Simulation summary

- amorphous In-Zn-O with In:Zn = 1:2, O atom (bonded to 2 In and 2 Zn; 3.00 Å from the defect) at an O vacancy (charge +2; the missing O was bonded to 1 In and 3 Zn; nearest metals Zn at 2.1 Å, Zn at 2.3 Å, In at 2.6 Å, Zn at 2.9 Å and Zn at 2.9 Å): r²SCAN (remark: such values missed their lab check; a learned potential made the glass; the sign means little, as η is near 1) quadrupole coupling C_Q of ¹⁷O 2.60 MHz, field-gradient asymmetry η 0.95
- amorphous In-Ga-Zn oxide (In:Ga:Zn = 1:4:1), O atom (bonded to 1 In, 1 Ga and 1 Zn at 1.79 to 2.09 Å), defect-free, quenched sample 5: LAK on r2SCAN geometries (remark: such values missed their lab check; a learned potential made the glass) quadrupole coupling C_Q of ¹⁷O 3.41 MHz
- amorphous Ga-Zn-O with Ga:Zn = 1:5, O atom (bonded to 4 Zn; 2.92 Å from the defect) at an O vacancy holding two H (charge +2; as one H on metal and a hydroxyl; the missing O was bonded to 4 Zn; nearest metals Zn at 1.9 Å, Zn at 1.9 Å, Zn at 2.3 Å, Zn at 2.9 Å and Zn at 3.1 Å): HSE06 on r2SCAN geometries (remark: such values missed their lab check; a learned potential made the glass) quadrupole coupling C_Q of ¹⁷O -2.15 MHz
- amorphous phase of InGaZnO4 (270 K/ps quench), O atom (bonded to 1 In, 1 Ga and 1 Zn; to 2 Ga and 1 Zn without the defect; 3.00 Å from the defect) at an O vacancy with one H 2.7 Å away (charge -1; as H on metal; the missing O was bonded to 1 In, 1 Ga and 1 Zn; the metals nearest to the vacant site are In at 1.3 Å, Ga at 1.6 Å, Zn at 2.7 Å, In at 3.1 Å and Ga at 3.4 Å): LAK on r2SCAN geometries (remark: such values missed their lab check; a learned potential made the glass; metals trap two of the electrons, and in HSE06 such forms are almost never as stable as charge +1) quadrupole coupling C_Q of ¹⁷O 3.54 MHz
- amorphous In-Zn-O with In:Zn = 5:1, O atom (bonded to 2 In and 2 Zn; 3.31 Å from the defect) at an O vacancy holding one H (charge -1; as H on metal; the missing O was bonded to 4 In; nearest metals In at 1.9 Å, In at 2.0 Å, In at 2.3 Å, In at 2.9 Å and Zn at 3.7 Å): LAK on r2SCAN geometries (remark: such values missed their lab check; a learned potential made the glass; it may ionize in a larger cell; metals trap two of the electrons, and in HSE06 such forms are almost never as stable as charge +1) quadrupole coupling C_Q of ¹⁷O -3.04 MHz
- amorphous In-Ga-O with In:Ga = 2:1, O atom (bonded to 3 In and 1 Ga; 3.58 Å from the defect) at an O vacancy (charge +2; the missing O was bonded to 1 In and 2 Ga; nearest metals Ga at 2.1 Å, Ga at 2.2 Å, In at 2.3 Å, Ga at 3.2 Å and In at 3.5 Å): r²SCAN (remark: such values missed their lab check; a learned potential made the glass) quadrupole coupling C_Q of ¹⁷O -3.42 MHz, field-gradient asymmetry η 0.68
- amorphous In-Ga-Zn-O (In:Ga:Zn = 3:2:1), O atom (bonded to 3 In and 1 Zn; 3.17 Å from the defect) at an O vacancy (charge +2; the missing O was bonded to 2 In and 1 Ga; nearest metals Ga at 2.1 Å, In at 2.4 Å, In at 2.4 Å, In at 3.5 Å and Ga at 3.7 Å): HSE06 on r2SCAN geometries (remark: such values missed their lab check; a learned potential made the glass) quadrupole coupling C_Q of ¹⁷O -3.72 MHz
- amorphous Ga-Zn oxide (Ga:Zn = 1:2), O atom (bonded to 1 Ga and 3 Zn at 1.91 to 2.09 Å), defect-free, quenched sample 3: r2SCAN with semicore states (remark: such values missed their lab check; a learned potential made the glass) quadrupole coupling C_Q of ¹⁷O -3.87 MHz
- amorphous In-Ga-Zn-O (In:Ga:Zn = 1:1:2), O atom (bonded to 1 In, 1 Ga and 2 Zn; 3.92 Å from the defect) at an O vacancy (charge 0; the missing O was bonded to 1 In and 2 Zn; nearest metals Zn at 1.9 Å, Zn at 2.0 Å, Ga at 2.7 Å, In at 2.7 Å and Zn at 3.5 Å): r²SCAN (remark: such values missed their lab check; a learned potential made the glass) quadrupole coupling C_Q of ¹⁷O -2.95 MHz, field-gradient asymmetry η 0.70
- amorphous In-Ga-Zn-O (In:Ga:Zn = 1:3:6), O atom (bonded to 2 Ga and 1 Zn; 2.86 Å from the defect) at an O vacancy holding two H (charge 0; as two H on metals; the missing O was bonded to 1 Ga and 3 Zn; nearest metals Ga at 1.6 Å, Zn at 2.1 Å, Zn at 2.2 Å, Zn at 2.7 Å and Zn at 3.4 Å): HSE06 on r2SCAN geometries (remark: such values missed their lab check; a learned potential made the glass) quadrupole coupling C_Q of ¹⁷O 4.43 MHz
- amorphous In-Ga-O with In:Ga = 3:1, O atom (bonded to 2 In and 1 Ga; 3.89 Å from the defect) at an O vacancy (charge +2; the missing O was bonded to 2 In and 2 Ga; nearest metals Ga at 2.3 Å, In at 2.3 Å, Ga at 2.4 Å, In at 2.6 Å and Ga at 3.4 Å): HSE06 on r2SCAN geometries (remark: such values missed their lab check; a learned potential made the glass; includes a lasting rearrangement of the glass) quadrupole coupling C_Q of ¹⁷O 5.35 MHz
- amorphous In-Ga-O with In:Ga = 1:2, O atom (bonded to 1 In and 2 Ga; 3.05 Å from the defect) at an O vacancy (charge 0; the missing O was bonded to 1 In and 2 Ga; nearest metals In at 1.6 Å, Ga at 1.7 Å, Ga at 2.4 Å, Ga at 3.2 Å and Ga at 3.7 Å): HSE06 on r2SCAN geometries (remark: such values missed their lab check; a learned potential made the glass) quadrupole coupling C_Q of ¹⁷O 6.00 MHz
- amorphous Ga-Zn-O with Ga:Zn = 5:1, O atom (bonded to 3 Ga and 1 Zn; 3.06 Å from the defect) at an O vacancy with one H 3.9 Å away (charge -1; as H on metal; the missing O was bonded to 2 Ga and 2 Zn; the metals nearest to the vacant site are Ga at 1.4 Å, Ga at 1.7 Å, Ga at 2.1 Å, Ga at 3.0 Å and Ga at 3.6 Å): r²SCAN (remark: such values missed their lab check; a learned potential made the glass; metals trap two of the electrons) quadrupole coupling C_Q of ¹⁷O -1.94 MHz, field-gradient asymmetry η 0.69
- amorphous Ga-Zn-O with Ga:Zn = 2:1, O atom (bonded to 1 Ga and 3 Zn at 1.90 to 2.03 Å), defect-free, melt-quenched sample 6: LAK on r2SCAN geometries (remark: such values missed their lab check; a learned potential made the glass) quadrupole coupling C_Q of ¹⁷O -3.03 MHz
- amorphous In-Ga-Zn oxide (In:Ga:Zn = 4:1:1), O atom (bonded to 3 In and 1 Zn; 3.49 Å from the defect) at an O vacancy holding one H (charge -1; as H on metal; the missing O was bonded to 3 In; nearest metals In at 2.0 Å, In at 2.1 Å, In at 2.3 Å, In at 3.1 Å and In at 3.3 Å): r²SCAN (remark: such values missed their lab check; a learned potential made the glass; metals trap two of the electrons, and in HSE06 such forms are almost never as stable as charge +1; includes a lasting rearrangement of the glass; the sign means little, as η is near 1) quadrupole coupling C_Q of ¹⁷O -3.16 MHz, field-gradient asymmetry η 0.91
- amorphous In-Ga-Zn oxide (In:Ga:Zn = 2:3:1), O atom (bonded to 1 In, 2 Ga and 1 Zn; 3.41 Å from the defect) at an O vacancy (charge 0; the missing O was bonded to 1 In, 1 Ga and 2 Zn; nearest metals Ga at 1.3 Å, Zn at 1.8 Å, Zn at 1.9 Å, In at 2.4 Å and In at 3.3 Å): HSE06 on r2SCAN geometries (remark: such values missed their lab check; a learned potential made the glass; the sign means little, as η is near 1) quadrupole coupling C_Q of ¹⁷O 2.97 MHz